Computed values

| compound | symmetry | method | result |
|---|---|---|---|
| GaP with Mg impurities at 10^17.05 cm⁻³, grown at 850 °C under conditions corresponding to 0.55 on a scale from anion-poor (0) to anion-rich (1) | - | HSE (33% exact exchange) defect energies in mass action | log10 of the holes per cm³ 17.03; log10 of the compensating charge per cm³ 12.04 |
| tetragonal ScMn4Al8 | I4/mmm, #139 | DFT (r2SCAN) | density 4.10 g/cm³; energy above competing phases 14 meV/atom; cohesive energy 3.86 eV/atom; states at Fermi level 0.28 per eV per atom |